Relaxed structures from a DFT study of the aqueous cleavage of the Si-Si bond of Si(OH)-Si at a corner of a ten-atom cage cut from silicon and capped with H, as on a (111) face (a cluster model of silicon) by water (helped by NH3); 3 further explicit waters

They can include metastable forms and fragments. Learned potentials proposed many of the starting structures.

The reactants' complex (27 H, 1 N, 5 O and 10 Si atoms, singlet), relaxed in B3LYP-D4 in a continuum of water:
43
pbc="F F F"
O 0.397 -1.35 -0.806
Si -0.013 0.028 -0.052
Si -0.081 -0.232 2.296
Si -0.673 1.751 3.405
Si 0.887 3.428 2.895
Si 0.94 3.775 0.575
Si -1.189 4.458 -0.137
Si -2.76 2.788 0.359
Si -2.793 2.446 2.68
Si -2.147 0.792 -0.718
Si 1.52 1.768 -0.499
O 1.279 -5.527 -1.67
N 0.805 -3.677 0.427
O -1.101 -2.441 -2.688
O 2.648 -1.689 -2.15
O 1.252 -3.606 -3.6
H 1.606 -3.603 1.062
H -1.057 -1.299 2.668
H 1.251 -0.683 2.8
H -0.7 1.528 4.881
H 2.239 3.024 3.376
H 0.52 4.693 3.592
H 1.937 4.839 0.254
H -1.568 5.731 0.539
H -1.172 4.716 -1.605
H -4.112 3.225 -0.098
H -3.81 1.412 3.025
H -3.181 3.707 3.374
H -2.176 1.017 -2.194
H -3.18 -0.244 -0.424
H 1.602 2.018 -1.968
H 2.89 1.372 -0.056
H 1.314 -4.881 -2.425
H 2.152 -5.947 -1.654
H 0.628 -2.728 -0.046
H 1.004 -4.404 -0.299
H 1.813 -1.489 -1.629
H -1.435 -1.732 -3.256
H -0.018 -3.955 0.971
H 2.844 -0.877 -2.64
H -0.572 -1.977 -1.971
H 1.851 -2.938 -3.189
H 0.356 -3.238 -3.408

The products' complex (27 H, 1 N, 5 O and 10 Si atoms, singlet), relaxed in B3LYP-D4 in a continuum of water:
43
pbc="F F F"
O 1.61 1.093 -1.704
Si 0.464 1.335 -0.592
Si 1.291 1.111 1.613
Si -0.395 0.848 3.24
Si -2.515 1.313 2.348
Si -3 -0.19 0.612
Si -2.981 -2.376 1.464
Si -0.899 -2.912 2.407
Si -0.379 -1.345 4.076
Si 0.782 -3 0.773
Si -1.431 0.012 -1.134
O 1.015 2.129 -4.08
N 2.255 -1.277 -2.637
O -0.991 3.674 -3.041
O 4.175 1.549 -1.106
O -0.108 2.905 -0.556
H 0.953 -1.682 0.12
H 2.047 2.354 1.95
H 2.255 -0.018 1.742
H -0.136 1.774 4.383
H -2.559 2.712 1.838
H -3.545 1.195 3.419
H -4.375 0.089 0.098
H -3.302 -3.342 0.375
H -4.025 -2.524 2.518
H -0.981 -4.268 3.026
H -1.383 -1.477 5.171
H 0.959 -1.652 4.654
H 2.082 -3.384 1.385
H 0.441 -3.994 -0.279
H -1.072 -1.356 -1.608
H -2.129 0.677 -2.277
H 0.707 1.396 -4.635
H 1.267 1.707 -3.206
H 1.418 -1.846 -2.803
H 1.971 -0.305 -2.233
H 2.862 -1.77 -1.974
H -0.326 3.123 -3.529
H -1.848 3.267 -3.241
H 3.21 1.393 -1.312
H 4.355 0.985 -0.339
H 2.758 -1.159 -3.522
H -0.498 3.237 -1.404

An intermediate (27 H, 1 N, 5 O and 10 Si atoms, singlet), relaxed in B3LYP-D4 in a continuum of water:
43
pbc="F F F"
O 1.198 -0.458 -1.868
Si 0.278 0.339 -0.668
Si 1.292 0.263 1.439
Si -0.204 0.164 3.251
Si -2.219 1.197 2.646
Si -3.289 -0.064 0.985
Si -3.621 -2.256 1.756
Si -1.522 -3.218 2.145
Si -0.63 -2.033 3.957
Si -0.185 -2.688 0.279
Si -2.02 0.022 -0.993
O 0.948 0.413 -4.489
N 3.236 2.749 -1.056
O -0.257 2.696 -3.586
O 3.93 0.125 -1.801
O 0.584 1.943 -1.117
H 1.11 -1.424 -1.845
H 2.087 1.522 1.634
H 2.286 -0.842 1.519
H 0.407 0.943 4.372
H -1.958 2.58 2.152
H -3.105 1.317 3.84
H -4.611 0.57 0.692
H -4.376 -3.012 0.712
H -4.495 -2.217 2.966
H -1.733 -4.64 2.577
H -1.528 -1.994 5.149
H 0.657 -2.638 4.414
H 1.067 -3.476 0.622
H -0.785 -3.634 -0.748
H -2.293 -1.173 -1.839
H -2.559 1.188 -1.771
H 1.103 0.059 -3.583
H 1.832 0.563 -4.857
H 3.679 1.832 -1.301
H 3.551 3.057 -0.13
H 3.486 3.459 -1.752
H 0.135 1.906 -4.035
H -1.216 2.595 -3.686
H 2.989 -0.162 -1.837
H 4.33 -0.418 -1.104
H 2.197 2.59 -1.051
H 0.223 2.253 -1.989
